{"compound": "(0001) surface of β-Si3N4 bearing 6.0 NH2 and 6.0 NH per square nanometer", "system": "band of the rock of NH2 bonded to Si (the 2nd highest in wavenumber of 3 such; one mode per cell) at the reacting site after the step N-H* + Hf(NEtMe)4 → N-Hf(NEtMe)3* + HNEtMe, lateral cell size 1.5 nm²", "method": "rev-vdW-DF2", "remark": "not checked against measurements; the product may have lower forms; less sure, as it couples to atoms that were held", "IR intensity per cell from the dynamic dipole normal to the surface [km/mol]": 1.3}
{"compound": "clean (2 × 1) Si(001) surface", "system": "band of the symmetric Si-H stretch of SiH2 bonded to two Ge (one mode per cell) at the reacting site after the step SiH2(g) → SiH2* (at neighbouring atoms of two dimers in one row (bare Ge and bare Ge)), lateral cell size 2.4 nm²", "method": "rev-vdW-DF2", "remark": "not checked against measurements; the product may have lower forms", "IR intensity per cell from the dynamic dipole normal to the surface [km/mol]": 31}
{"compound": "amorphous SiO2 surface with 4.1 OH groups per nm²", "system": "band of the bend of CH bonded to two C and Hf (the 2nd highest in wavenumber of 6 such; one mode per cell) at the reacting site after the step O-H* + O-Hf(C5H5)(NMe2)2* → (O)2Hf(C5H5)(NMe2)* + HNMe2 (earlier: HfCp(NMe2)3 binds at O-H and loses NMe2 as HNMe2), lateral cell size 1.5 nm²", "method": "r²SCAN+rVV10", "remark": "not checked against measurements; one small patch, and a learned potential made the glass; the product may have lower forms", "IR intensity per cell from the dynamic dipole normal to the surface [km/mol]": 0.2}
{"compound": "hydroxylated m-HfO2(-111) surface (OH coverage: 2.3 nm⁻² terminal, 2.3 nm⁻² bridging)", "system": "band of the bend of OH bonded to two Hf (the highest in wavenumber of 3 such; one mode per cell) at the reacting site before the step O-HfCl3* + H2O → O-HfCl2(OH)* + HCl (earlier: HfCl4 binds at O-H and loses Cl as HCl), lateral cell size 1.3 nm²", "method": "PBEsol", "remark": "not checked against measurements", "IR intensity per cell from the dynamic dipole normal to the surface [km/mol]": 67}
{"compound": "hydroxylated α-Al2O3(0001), with 15.3 bridging OH per nm²", "system": "band of the antisymmetric Hf-O stretch of O bonded to two Al and Hf (mixed with the skeletal bend at Al bonded to six O; one mode per cell) at the reacting site after the step O-H* + O-HfCl3* → (O)2HfCl2* + HCl (earlier: HfCl4 binds at O-H and loses Cl as HCl), 1.4 nm² cell", "method": "PBEsol", "remark": "not checked against measurements; the product may have lower forms; less sure, as it couples to atoms that were held; rough, from few k-points", "total in-plane IR intensity per cell (both components added) [km/mol]": 1200}
{"compound": "saturated AlN(10-10) with one Al–NH2 bond per topmost Al and one N–H bond per topmost N", "system": "band of the antisymmetric deformation of CH3 bonded to C (mixed with the antisymmetric deformation of CH3 bonded to N; scissor of CH2 bonded to C and N; 5 modes per cell) at the reacting site after the step N-H* + Hf(NEtMe)4 → N-Hf(NEtMe)3* + HNEtMe, lateral cell size 0.9 nm²", "method": "rev-vdW-DF2", "remark": "not checked against measurements; the product may have lower forms", "IR intensity per cell from the dynamic dipole normal to the surface [km/mol]": 3.2}